{"formula": "neodymium nickel arsenide (NdNi2As2)", "sg": "I4/mmm, tetragonal", "xc": "r2SCAN", "Nd 5d PDOS at EF (states/eV/Nd atom)": 0.38, "Ni 3d PDOS at EF (states/eV/Ni atom)": 0.44, "As 4s PDOS at EF (states/eV/As atom)": 0.027, "As 4p PDOS at EF (states/eV/As atom)": 0.21}
{"formula": "potassium calcium tantalum oxide (K3Ca2TaO6)", "sg": "C2/m, monoclinic", "xc": "r2SCAN", "VB1–VB2 splitting [eV]": 0.00}
{"formula": "Ta8Co", "sg": "I4/mmm", "xc": "r2SCAN", "log-log slope of magnetic moment versus volume": 2.40, "incompressibility K [GPa]": 199}
{"formula": "NaPd(SO4)2", "sg": "C2/m", "xc": "r2SCAN shifted to the HSE06 gap", "refractive index at 589 nm at 44° to the c axis": 1.92, "refractive index at 589 nm in a direction 45° from the a axis": 2.16, "refractive index along the b axis at 589 nm": 2.19}
{"formula": "Y-Au-Al compound YAu3Al", "sg": "P2_1/m, monoclinic", "xc": "r2SCAN", "imaginary part of the dielectric constant due to interband transitions at 3 eV": 10, "imaginary part of the dielectric constant due to interband transitions at 5 eV": 7.2}
{"formula": "Na3SnSiO4(BO3)", "sg": "P2_1/m, monoclinic", "case": "119Sn Mössbauer spectrum", "xc": "r2SCAN", "Sn Mössbauer isomer shift with respect to CaSnO3 or SnO2 [mm/s]": 0.04, "Mössbauer quadrupole splitting of tin [mm/s]": 0.29, "electric field gradient (EFG) Vzz at tin nuclei [×10²¹ V/m²]": -3.46, "(Vxx − Vyy)/Vzz at the Sn site": 0.10}
{"formula": "praseodymium tantalum oxide (PrTaO4)", "sg": "P2_1/c, monoclinic", "xc": "GW (G₀W₀@r2SCAN)", "remark": "4f levels left out", "calculated Eg^dir [eV]": 5.72, "quasi-particle pole strength at the valence band top": 0.76, "Z(CBM)": 0.81, "calculated band gap including spin-orbit coupling [eV]": 5.55, "calculated SOC-corrected minimum direct gap [eV]": 5.63}
{"formula": "Li-Rh-Pd-In compound LiRhPdIn", "sg": "F-43m, cubic", "xc": "r2SCAN", "mean atoms-in-molecules (AIM) charge on Li [e]": 0.85, "mean atoms-in-molecules (AIM) charge on Rh [e]": -0.73, "mean atoms-in-molecules (AIM) charge on Pd [e]": -0.68, "mean atoms-in-molecules (AIM) charge on In [e]": 0.56}